SrCO3 (Ama2) | TM (remark: doubtful) | hole conductivity effective mass (directional harmonic mean): 3.747 m_0
K2CdGeS4 (I-42m) | r2SCAN meta-GGA | hole conductivity effective mass (directional harmonic mean): 0.956 m_0
Zn3P2O8 (P-1) | PBEsol+U | hole conductivity effective mass (directional harmonic mean): 1.879 m_0
Si2SSe3 (C2/m) | r2SCAN+D3(BJ) | hole conductivity effective mass (directional harmonic mean): 1.694 m_0
Cd₄CuIn₂NaS₈ (Amm2) | DFT-LDA | hole conductivity effective mass (directional harmonic mean): 0.358 m_0
FrO₂Y (P6₃/mmc) | r2SCAN meta-GGA | hole conductivity effective mass (directional harmonic mean): 0.924 m_0
ordered Ge₀.₅Sn₀.₅O₂ (P2₁/c) | WC | hole conductivity effective mass (directional harmonic mean): 1.491 m_0
PbMgAsO4Cl (C2/c) | DFT (PBEsol) (remark: doubtful) | hole conductivity effective mass (directional harmonic mean): 2.371 m_0
B₄P₃Sb (I4̄2m) | GLLB-SC | hole conductivity effective mass (directional harmonic mean): 0.281 m_0
AsSb₃Se₆ (P2₁/m), free-standing 2D crystal, 2-layer | vdW-DF2 | hole conductivity effective mass (directional harmonic mean): 0.609 m_0
ordered Cd₀.₈Zn₀.₂Se (I4̄) | PBEsol+D3(BJ) | hole conductivity effective mass (directional harmonic mean): 0.160 m_0
Be₂MgTe₃ (Cc) | r2SCAN+D3(BJ) | hole conductivity effective mass (directional harmonic mean): 0.346 m_0
ordered W₀.₅Mo₀.₅Te₂ (Cmm2), free-standing 2D crystal, number of layers: 1 | r2SCAN meta-GGA | hole conductivity effective mass (directional harmonic mean): 0.497 m_0
Zn5In2Te6Se2 (Cm) | r2SCAN meta-GGA | hole conductivity effective mass (directional harmonic mean): 0.313 m_0 | energy of mixing ΔE_mix (reference states: Zn₅In₂Se₈ and Zn₅In₂Te₈, both in space group I4̄m2): 14.41 meV/atom
Ca₃Ga₄P₈Sr₃ (C2) | SCAN+rVV10 | hole conductivity effective mass (directional harmonic mean): 0.342 m_0
AsO₁₂Sb₃Zn₆ (Pc) | DFT (PBEsol) (remark: doubtful) | hole conductivity effective mass (directional harmonic mean): 4.797 m_0
AlAs₂Ga₃PSb (P1) | HSE06 hybrid DFT | hole conductivity effective mass (directional harmonic mean): 0.185 m_0 | energy of mixing ΔE_mix (reference states: Ga₄PAs₂Sb and Al₄PAs₂Sb, both in space group I4̄): 2.330 meV/atom
Na2BaSiSe4 (I-42m) | r2SCAN+SOC | hole conductivity effective mass (directional harmonic mean): 1.024 m_0
Br₅CeCs₂I (Cm) | SOGGA (remark: doubtful) | hole conductivity effective mass (directional harmonic mean): 2.922 m_0
GeHfNi (F4̄3m) | DFT (PBEsol) | hole conductivity effective mass (directional harmonic mean): 0.534 m_0 | Hill-averaged shear modulus GH: 89.81 GPa | Young's modulus (Voigt–Reuss–Hill average): 226.5 GPa | c11: 272.1 GPa | c12: 100.6 GPa
Al₃BGaP₅ (Cm) | DFT (PBEsol) | hole conductivity effective mass (directional harmonic mean): 0.297 m_0 | Hill-averaged shear modulus GH: 55.60 GPa | Young's modulus (Voigt–Reuss–Hill average): 139.6 GPa | maximum phonon frequency at Γ (simulation cell): 671.6 1/cm | energy of mixing ΔE_mix (reference states: Al₃B₂P₅ and Al₃Ga₂P₅, both in space group Imm2): 17.90 meV/atom | Voigt-Reuss-Hill Poisson ratio ν_VRH: 0.255
Cu₂HfSe₃ (P2₁/m), free-standing 2D crystal, number of layers: 1 | r2SCAN+D3(BJ) | hole conductivity effective mass (directional harmonic mean): 0.554 m_0
AgBS₂ (I4̄2d) | HLE17 | hole conductivity effective mass (directional harmonic mean): 1.014 m_0
CsIF6 (R-3) | AM05 (remark: doubtful) | hole conductivity effective mass (directional harmonic mean): 4.375 m_0